Within scalar-relativistic r²SCAN, a free pair of neutral magnesium and gold atoms (lowest electronic state found, the interaction energy over the bare nuclei's repulsion) (remark: not checked against measurements) is found to have a screening function (1.2 Å apart) of 0.00423, a screening function (1.3 Å apart) of 0.00292, a screening function (1.4 Å apart) of 0.00199, a screening function (1.5 Å apart) of 0.00132, a screening function (1.6 Å apart) of 0.000831 and a screening function (1.8 Å apart) of 0.000209.
a free pair of neutral zinc and barium atoms (lowest electronic state found, the interaction energy over the bare nuclei's repulsion) was studied in scalar-relativistic r²SCAN (remark: not checked against measurements), where its screening function (1.3 Å apart) equals 0.00272, its screening function (1.4 Å apart) equals 0.00201, its screening function (1.5 Å apart) equals 0.00148, its screening function (1.6 Å apart) equals 0.00110, its screening function (1.8 Å apart) equals 0.000616 and its screening function (2 Å apart) equals 0.000350.
a free pair of neutral magnesium and barium atoms (lowest electronic state found, the interaction energy over the bare nuclei's repulsion) was studied in scalar-relativistic r²SCAN (remark: not checked against measurements), where its screening function (0.5 Å apart) equals 0.0641, its screening function (0.6 Å apart) equals 0.0458, its screening function (0.7 Å apart) equals 0.0327, its screening function (0.8 Å apart) equals 0.0233, its screening function (0.9 Å apart) equals 0.0170 and its screening function (1 Å apart) equals 0.0129.
Within scalar-relativistic r²SCAN, a free pair of neutral phosphorus and molybdenum atoms (lowest electronic state found, the interaction energy over the bare nuclei's repulsion) (remark: not checked against measurements) is found to have a screening function (0.5 Å apart) of 0.0654, a screening function (0.6 Å apart) of 0.0448, a screening function (0.7 Å apart) of 0.0322, a screening function (0.8 Å apart) of 0.0235, a screening function (0.9 Å apart) of 0.0169 and a screening function (1 Å apart) of 0.0119.
a free pair of neutral nitrogen and sodium atoms (lowest electronic state found, the interaction energy over the bare nuclei's repulsion) was studied in scalar-relativistic r²SCAN (remark: not checked against measurements), where its screening function (0.7 Å apart) equals 0.0459, its screening function (0.8 Å apart) equals 0.0325, its screening function (0.9 Å apart) equals 0.0239, its screening function (1 Å apart) equals 0.0180, its screening function (1.1 Å apart) equals 0.0138 and its screening function (1.2 Å apart) equals 0.0106.
a free pair of neutral rubidium and rhodium atoms (lowest electronic state found, the interaction energy over the bare nuclei's repulsion) was studied in scalar-relativistic r²SCAN (remark: not checked against measurements), where its screening function (0.3 Å apart) equals 0.126, its screening function (0.35 Å apart) equals 0.0993, its screening function (0.4 Å apart) equals 0.0807, its screening function (0.45 Å apart) equals 0.0641, its screening function (0.5 Å apart) equals 0.0510 and its screening function (0.6 Å apart) equals 0.0340.
an isolated pair of neutral Ag and Sb atoms (lowest electronic state found, the interaction energy over the bare nuclei's repulsion) was studied in scalar-relativistic r²SCAN (remark: not checked against measurements), where its screening function (0.35 Å apart) equals 0.0916, its screening function (0.4 Å apart) equals 0.0725, its screening function (0.45 Å apart) equals 0.0591, its screening function (0.5 Å apart) equals 0.0489, its screening function (0.6 Å apart) equals 0.0334 and its screening function (0.7 Å apart) equals 0.0225.
Within scalar-relativistic r²SCAN, a free pair of neutral hydrogen and nitrogen atoms (lowest electronic state found, the interaction energy over the bare nuclei's repulsion) (remark: not checked against measurements) is found to have a screening function (0.05 Å apart) of 0.764, a screening function (0.07 Å apart) of 0.695, a screening function (0.1 Å apart) of 0.611, a screening function (0.125 Å apart) of 0.555, a screening function (0.15 Å apart) of 0.506 and a screening function (0.2 Å apart) of 0.422.
Within scalar-relativistic r²SCAN, a free pair of neutral nickel and iodine atoms (lowest electronic state found, the interaction energy over the bare nuclei's repulsion) (remark: not checked against measurements) is found to have a screening function (0.3 Å apart) of 0.128, a screening function (0.35 Å apart) of 0.100, a screening function (0.4 Å apart) of 0.0804, a screening function (0.45 Å apart) of 0.0645, a screening function (0.5 Å apart) of 0.0510 and a screening function (0.6 Å apart) of 0.0330.
an isolated pair of neutral Rb and Au atoms (lowest electronic state found, the interaction energy over the bare nuclei's repulsion) was studied in scalar-relativistic r²SCAN (remark: not checked against measurements), where its screening function (0.8 Å apart) equals 0.0123, its screening function (0.9 Å apart) equals 0.00847, its screening function (1 Å apart) equals 0.00584, its screening function (1.1 Å apart) equals 0.00406, its screening function (1.2 Å apart) equals 0.00284 and its screening function (1.3 Å apart) equals 0.00199.
a free pair of neutral gallium and tantalum atoms (lowest electronic state found, the interaction energy over the bare nuclei's repulsion) was studied in scalar-relativistic r²SCAN (remark: not checked against measurements), where its screening function (0.35 Å apart) equals 0.0850, its screening function (0.4 Å apart) equals 0.0655, its screening function (0.45 Å apart) equals 0.0516, its screening function (0.5 Å apart) equals 0.0412, its screening function (0.6 Å apart) equals 0.0263 and its screening function (0.7 Å apart) equals 0.0167.
Within scalar-relativistic r²SCAN, a free pair of neutral sodium and xenon atoms (lowest electronic state found, the interaction energy over the bare nuclei's repulsion) (remark: not checked against measurements) is found to have a screening function (0.2 Å apart) of 0.245, a screening function (0.25 Å apart) of 0.189, a screening function (0.3 Å apart) of 0.151, a screening function (0.4 Å apart) of 0.0995, a screening function (0.45 Å apart) of 0.0810 and a screening function (0.5 Å apart) of 0.0668.
Within scalar-relativistic r²SCAN, a free pair of neutral chromium and rhenium atoms (lowest electronic state found, the interaction energy over the bare nuclei's repulsion) (remark: not checked against measurements; lacks spin-orbit coupling, which matters here) is found to have a screening function (1 Å apart) of 0.00479, a screening function (1.1 Å apart) of 0.00304, a screening function (1.2 Å apart) of 0.00188, a screening function (1.3 Å apart) of 0.00110, a screening function (1.4 Å apart) of 0.000597 and a screening function (1.5 Å apart) of 0.000288.
Within scalar-relativistic r²SCAN, a free pair of neutral magnesium and hafnium atoms (lowest electronic state found, the interaction energy over the bare nuclei's repulsion) (remark: not checked against measurements) is found to have a screening function (0.25 Å apart) of 0.165, a screening function (0.3 Å apart) of 0.126, a screening function (0.35 Å apart) of 0.0977, a screening function (0.4 Å apart) of 0.0773, a screening function (0.45 Å apart) of 0.0621 and a screening function (0.5 Å apart) of 0.0502.
Within scalar-relativistic r²SCAN, a free pair of neutral scandium and copper atoms (lowest electronic state found, the interaction energy over the bare nuclei's repulsion) (remark: not checked against measurements) is found to have a screening function (1.1 Å apart) of 0.00551, a screening function (1.2 Å apart) of 0.00367, a screening function (1.3 Å apart) of 0.00240, a screening function (1.4 Å apart) of 0.00154, a screening function (1.5 Å apart) of 0.000963 and a screening function (1.6 Å apart) of 0.000567.
a free pair of neutral cobalt and yttrium atoms (lowest electronic state found, the interaction energy over the bare nuclei's repulsion) was studied in scalar-relativistic r²SCAN (remark: not checked against measurements; r2SCAN's free Co atom has a configuration that isn't the lowest in CCSD(T)), where its screening function (1.5 Å apart) equals 0.000315, its screening function (1.6 Å apart) equals 1.5e-05, its screening function (1.8 Å apart) equals -0.000267 and its screening function (2 Å apart) equals -0.000328.